Simulation summary

WOBr3 (C2/m)
functional: r²SCAN
electronic part of the relative permittivity (ε_el): 5.62
lowest optical phonon frequency: 27 cm⁻¹
highest Γ-point phonon frequency including LO–TO splitting: 758 cm⁻¹
greatest of the three principal refractive indices: 2.64
largest principal Born effective charge of W: 10.87 e

orthorhombic ZnPtC₄N₄ (Cccm)
functional: r²SCAN
electronic part of the relative permittivity (ε_el): 2.94
frequency of the lowest-lying optic mode at the zone centre: 19 cm⁻¹
highest Γ-point phonon frequency including LO–TO splitting: 2281 cm⁻¹

K2BaTa2O7 (I4/mmm)
functional: r²SCAN
electronic part of the relative permittivity (ε_el): 3.94
frequency of the lowest-lying optic mode at the zone centre: 69 cm⁻¹
highest Γ-point phonon frequency including LO–TO splitting: 828 cm⁻¹
wavenumber of the lowest infrared-active vibration: 109 cm⁻¹
Δn(0): 3.99

orthorhombic Na₃O₃N (Cmm2)
functional: r²SCAN
electronic part of the relative permittivity (ε_el): 3.28
frequency of the lowest-lying optic mode at the zone centre: 51 cm⁻¹
highest Γ-point phonon frequency including LO–TO splitting: 1306 cm⁻¹
mean wavenumber of the polar vibrational modes: 76 cm⁻¹

cubic Li₂GeF₆ (Fm3̄m)
functional: HSE
electronic part of the relative permittivity (ε_el): 1.90
frequency of the lowest-lying optic mode at the zone centre: -224 cm⁻¹
highest Γ-point phonon frequency including LO–TO splitting: 702 cm⁻¹

InTiTaO6 (Pna21)
functional: r²SCAN
electronic part of the relative permittivity (ε_el): 5.00
frequency of the lowest-lying optic mode at the zone centre: 73 cm⁻¹
highest Γ-point phonon frequency including LO–TO splitting: 844 cm⁻¹
mean wavenumber of the polar vibrational modes: 246 cm⁻¹

monoclinic Ga₂GeO₅ (C2/m)
functional: r²SCAN
electronic part of the relative permittivity (ε_el): 3.39
frequency of the lowest-lying optic mode at the zone centre: 101 cm⁻¹
highest Γ-point phonon frequency including LO–TO splitting: 832 cm⁻¹

tetragonal WBa₂O₅ (P4mm)
functional: r²SCAN
electronic part of the relative permittivity (ε_el): 3.62
frequency of the lowest-lying optic mode at the zone centre: 57 cm⁻¹
highest Γ-point phonon frequency including LO–TO splitting: 858 cm⁻¹
mean wavenumber of the polar vibrational modes: 125 cm⁻¹

orthorhombic BiSeCl (Pnma)
functional: r²SCAN
electronic part of the relative permittivity (ε_el): 6.64

hexagonal LiF (P6₃/mmc)
functional: r²SCAN
electronic part of the relative permittivity (ε_el): 1.99
lowest optical phonon frequency: -12 cm⁻¹
highest Γ-point phonon frequency including LO–TO splitting: 660 cm⁻¹
polar coupling factor 1/ε(∞) − 1/ε(0): 0.395
experiment: LiF (Fm-3m): electronic permittivity 1.9 (from n squared)

Na3InCl4 (R3m)
functional: r²SCAN
electronic part of the relative permittivity (ε_el): 3.50
lowest optical phonon frequency: 33 cm⁻¹
highest Γ-point phonon frequency including LO–TO splitting: 225 cm⁻¹
frequency of Na vibrating in phase with its periodic images: 111 cm⁻¹

CsCuCdS2 (I-4m2)
functional: r²SCAN
electronic part of the relative permittivity (ε_el): 5.12

monoclinic La₂O₆C₄ (C2/m)
functional: r²SCAN
electronic part of the relative permittivity (ε_el): 3.78

elpasolite InNaCs₂F₆
functional: HSE
electronic part of the relative permittivity (ε_el): 2.18
frequency of the lowest-lying optic mode at the zone centre: 71 cm⁻¹
highest Γ-point phonon frequency including LO–TO splitting: 477 cm⁻¹

LiSbS2 (Cmc21)
functional: r²SCAN
electronic part of the relative permittivity (ε_el): 8.25

TlIF4 (I4/mcm)
functional: HSE
electronic part of the relative permittivity (ε_el): 2.58
frequency of the lowest-lying optic mode at the zone centre: 27 cm⁻¹
highest Γ-point phonon frequency including LO–TO splitting: 533 cm⁻¹

tetragonal ZrBaN₂ (P4/nmm)
functional: r²SCAN
electronic part of the relative permittivity (ε_el): 6.78
lowest optical phonon frequency: 78 cm⁻¹
highest Γ-point phonon frequency including LO–TO splitting: 746 cm⁻¹
greatest of the three principal refractive indices: 2.63
largest principal Born effective charge of Zr: 4.55 e

hexagonal NaGeP (P6₃mc)
functional: r²SCAN
electronic part of the relative permittivity (ε_el): 8.97

monoclinic Rb₂B₂Se₇ (C2/c)
functional: r²SCAN
electronic part of the relative permittivity (ε_el): 4.74

orthorhombic Ca₂Si
functional: r²SCAN
electronic part of the relative permittivity (ε_el): 12.65
frequency of the lowest-lying optic mode at the zone centre: 94 cm⁻¹
highest Γ-point phonon frequency including LO–TO splitting: 303 cm⁻¹

orthorhombic Ti₂ScNaO₆ (Pmc2₁)
functional: HSE
electronic part of the relative permittivity (ε_el): 4.96
frequency of the lowest-lying optic mode at the zone centre: 137 cm⁻¹
highest Γ-point phonon frequency including LO–TO splitting: 874 cm⁻¹

TlScS2 (P63/mmc)
functional: r²SCAN
electronic part of the relative permittivity (ε_el): 8.03

rhombohedral Cd₂P₂Se₆ (R3̄)
functional: r²SCAN
electronic part of the relative permittivity (ε_el): 7.08

trigonal ZrH₂P₂O₆ (P3̄m1)
functional: r²SCAN
electronic part of the relative permittivity (ε_el): 2.90
lowest optical phonon frequency: -29 cm⁻¹
highest Γ-point phonon frequency including LO–TO splitting: 2527 cm⁻¹
greatest of the three principal refractive indices: 1.74
largest principal Born effective charge of Zr: 6.24 e